Calculated properties

orthorhombic SrPdGa2Ge in No. 44 by DFT-r2SCAN → plasma frequency ωp 4.80 eV, √⟨v_F²⟩ 7.84 ×10⁵ m/s, ρ·λ 17.1 ×10⁻¹⁶ Ω m², lowest plasma frequency ωp 4.64 eV, highest plasma frequency ωp in any direction 5.03 eV, ρλ along the most favorable axis 15.6 ×10⁻¹⁶ Ω m²
monoclinic K2HgTiO4 in No. 5 by r²SCAN shifted to the HSE06 gap → refractive index n (λ → ∞) 1.85, high-frequency dielectric constant 3.41, RI at 589 nm 1.89, static electronic birefringence 0.154, double refraction for 589 nm light 0.166, Abbe value 31
olivine lithium iron phosphate by r²SCAN+U → elastic constant C11 147 GPa, elastic constant C12 71.7 GPa, elastic constant C13 60.5 GPa, elastic constant C22 205 GPa, elastic constant C23 49.1 GPa, elastic constant C33 186 GPa
rhombohedral Bi2MgFeO6 in No. 146 by DFT-HSE06 → magnitude of the largest Fe magnetic moment within atomic spheres 3.97 μB, magnitude of the largest O magnetic moment within atomic spheres 0.26 μB, magnitude of the largest Bi magnetic moment within atomic spheres 0.10 μB
Ba3Fe2NbO9 in P-3m1 by r²SCAN+U → shear modulus 84.6 GPa, elastic modulus (E) 215 GPa, Poisson coefficient 0.27, theoretical density 6.44 g/cc, modulus of hydrostatic compression 158 GPa, A^U 0.61
orthorhombic Ba2Ag in No. 62 by DFT-r2SCAN → theoretical E_gap 0.00 eV
cubic Ti2NbIr in No. 225 by DFT-r2SCAN → electronic DOS at the Fermi energy 1.07 per eV per atom
tetragonal MnPd3Zn4 in No. 123 by DFT-r2SCAN (remark: elastically unstable) → elastic constant C11 132 GPa, elastic constant C12 148 GPa, elastic constant C13 120 GPa, elastic constant C33 166 GPa, elastic constant C44 86.7 GPa, elastic constant C66 87.0 GPa